{"compound": "MoNi3", "space_group": "P6_3/mmc, #194", "method": "MACE-MPA-0 (machine-learned potential)", "lowest optical phonon at the zone centre (negative if imaginary) [cm⁻¹]": 95.42}